Computed values

V_O in a-In-Ga-Zn-O (In:Ga:Zn = 1:4:1) (N = 174 atoms, sample 8, EF − E_CBM = 0, with respect to ½O2) was studied in r2SCAN meta-GGA (remark: a learned potential made the glass; not checked against measurements), where its lowest formation energy plus long-range migration barrier (charge +2) equals 3.90 eV.
a shorted metal-ferroelectric-metal structure of Pca2_1 Hf0.5Zr0.5O2(001) with W(110) as top and bottom electrodes (film thickness 8 cation layers, ordered cations, bcc W constrained to the film's in-plane lattice, abrupt junctions, one domain, P vs. cubic fluorite, top interface fully Y-substituted in its last cation plane and deficient by 1/2 O per cation of that plane, P towards the substituted interface) was studied in TASK on r2SCAN+rVV10 geometries (remark: the same calculation in HSE06 missed its lab check), where its electron barrier (interface that the polarization points away from) equals 1.72 eV, its electron barrier (interface that the polarization points toward) equals 1.23 eV, its hole barrier (interface that the polarization points away from) equals 3.60 eV and its hole barrier (interface that the polarization points toward) equals 4.09 eV.
Within DD-r2SCAN, Ag incorporated on the Si sublattice (Ag_Si) in 4H-silicon carbide [No. 186] (h configuration on the Si sublattice, M(q = -1) = 2 μ_B, M(q = -2) = 1 μ_B) (remark: the spin is unsure; such values missed their lab check) is found to have an emission width at 0 K (electron capture at charge -1) of 0.34 eV and an emission width at 0 K (hole capture at charge -2) of 0.33 eV.
Within HSE06-D3//r2SCAN+rVV10, NEt3 adsorbed on α-cristobalite SiO2(101) with 4.9 single silanols per nm² (coverage 0.61 per nm², intact) (remark: the same calculation in r2SCAN+rVV10 missed its lab check) is found to have an adsorption energy (negative if bound) of -1.03 eV.
Within LDA on r2SCAN+rVV10 geometries, Er in place of Li at the 180° domain wall on (11-20) in R3c LiNbO3 (the Y wall, charge +2, defect at (0.25, 0.25, 0.25) of the non-polar parent's rhombohedral cell, one defect per 82 Å² of wall) (remark: not checked against measurements; uncorrected for its images' field, which can attract the wall) is found to have a binding energy to the wall (positive if they attract) of 0.018 eV and a size of its energy difference between the two domains of 0.002 eV.
The reaction Ru(tmm)(CO)3 → Ru(tmm)(CO)2* + CO* (Ru(tmm)(CO)3 = tricarbonyl(trimethylenemethane)ruthenium) at a full inhibitor layer of iodoethane (bound by EtI → C2H4* + I* + ½ H2; 2.5 per nm²), less one molecule per cell, on bare Ru(0001) (1.57 nm² cell, gas at 10 Pa) was studied in transition-state theory on r2SCAN+rVV10 (remark: not checked against measurements; from a constrained structure, not a true saddle; the inhibitors move aside, over an unknown barrier; with estimated vibrations), where its Arrhenius activation energy of the reaction from the adsorbed state (250 °C) equals 0.40 eV, its log10 of the prefactor of the reaction from the adsorbed state in s⁻¹ (250 °C) equals 13.1, its log10 of the rate constant of the reaction from the adsorbed state in s⁻¹ (250 °C) equals 9.2, its log10 of the reverse rate constant in s⁻¹ (250 °C) equals 11.5 and its log10 of the forward rate per site in s⁻¹, ignoring the reverse reaction (250 °C) equals 4.2.
one Zn atom on free-standing pristine monolayer 1T-TiS2 was studied in r2SCAN+rVV10 (remark: not checked against measurements), where its barrier to pass through the sheet from where it lands equals 2.27 eV.
Within detailed balance with unit sticking on r2SCAN+rVV10//rev-vdW-DF2, C2H2 on the (111) surface of molybdenum (remark: the same calculation in rev-vdW-DF2 missed its lab check on binding energies) is found to have a log10 of the desorption rate constant in s⁻¹ (200 °C) of -23.4, a log10 of the desorption rate constant in s⁻¹ (300 °C) of -16.3 and a log10 of the desorption rate constant in s⁻¹ (400 °C) of -11.4.
Within B3LYP-D4/C-PCM, the aqueous cleavage of the Ti-N bond of Ti(NH2)3-NHTi(NH2)3 (a cluster model of a nitrogen-rich nitride of Ti) by HF (explicit solvation by 3 further H2O, 1 mol dm⁻³ etchant, mechanism in which the metal first coordinates the new ligand) (remark: this method missed its lab check; the metal has fewer neighbors than in many solids, so may react far more easily than its film; the metal may hold too few waters; ωB97M-V's barriers on metals are below measured ones; forms with a further bridge, which can be much lower, were left out) is found to have a Gibbs energy rise at 25 °C (between the two points that set ωB97M-V's barrier) of 31.8 kJ/mol.
Within r2SCAN meta-GGA, the antiphase boundary on (110) in cobalt aluminide (CoAl) [No. 221] (fault vector 1/2[1-11], slid laterally off the ideal configuration) (remark: rough) is found to have an expansion normal to the fault of 0.17 Å.
Within optB86b-vdW on r2SCAN geometries, dissolved Cu in metallic rhodium (Rh) [No. 225] (remark: the same calculation in r2SCAN missed its lab check on differences between solutes) is found to have an equilibrium activation energy of diffusion by vacancies, from its most stable site of 3.67 eV.
The etch step (*O)2(*SiCl)SiCl + HCl(g) → (*O)2SiCl2 + *SiHCl (HCl breaking the Si-Si dimer bond; O inserted in two of its back bonds) on dimer-reconstructed Si(100)-(2×1) surface with each dimer atom capped by one Cl (cell area 1.18 nm²) was studied in RPBE//r2SCAN+rVV10 (remark: r2SCAN+rVV10 missed its lab check on barriers), where its activation barrier (from the adsorbed state) equals 2.29 eV, its transition-state energy (relative to the separated reactants) equals 2.33 eV, its reverse barrier equals 2.01 eV and its overall barrier (largest rise from any state to a later one) equals 2.33 eV.
The (101) face of vanadium trialuminide (VAl3) [No. 139] (outer planes as cut: V/Al/Al/Al at depths of 0.0/0.9/1.7/2.6 Å, axes: 3.8 × 3.8 × 8.3 Å) was studied in optB88-vdW//rev-vdW-DF2 (remark: not checked against measurements), where its work function equals 3.89 eV.
the elementary step SiH2* + * → SiH* + H* on W(110) was studied in harmonic transition-state theory on optB88-vdW//rev-vdW-DF2 (remark: the same calculation in rev-vdW-DF2 missed its lab check on barriers), where its log10 of the forward rate constant in s⁻¹ (200 °C) equals 12.7, its log10 of the forward rate constant in s⁻¹ (300 °C) equals 12.7, its log10 of the forward rate constant in s⁻¹ (400 °C) equals 12.7 and its log10 of the backward rate constant in s⁻¹ (300 °C, per site at unit coverages) equals 9.4.
Within LAK ΔSCF on r2SCAN geometries, a Zn atom (neighbours O at 1.91, 1.91 and 2.08 Å; H at 1.68 Å; nearest metal Ga at 3.12 Å; 1.68 Å from the defect) at interstitial H (charge -1; as H on metal; nearest metals Zn at 1.7 Å, In at 1.9 Å, In at 3.4 Å, Zn at 3.5 Å and Ga at 3.5 Å) in amorphous InGaZnO4 of low density (4.75 g/cm³) (remark: not checked against measurements; a learned potential made the glass; usually not the lowest form at this charge; includes a lasting rearrangement of the glass; without the cell's charged background, about 0.2 eV higher per unit of positive charge) is found to have a core-level Zn 2p binding-energy shift (relative to its element's mean in the defect-free film) of -0.67 eV.
An O atom (bonded to 4 In; 3.51 Å from the defect) at interstitial H (charge +1; as a hydroxyl; nearest metals Zn at 2.2 Å, In at 2.5 Å, In at 2.6 Å, In at 2.7 Å and In at 2.9 Å) in amorphous indium gallium zinc oxide with an atomic ratio of In:Ga:Zn = 10:1:1 was studied in r2SCAN meta-GGA (remark: not checked against measurements; a learned potential made the glass; without the cell's charged background, about 0.2 eV higher per unit of positive charge; with the core hole its sign may differ), where its initial-state O 1s binding-energy shift (relative to its element's mean in the defect-free film) equals 0.26 eV and its initial-state O 1s binding-energy shift (relative to the same atom without the defect) equals 0.04 eV.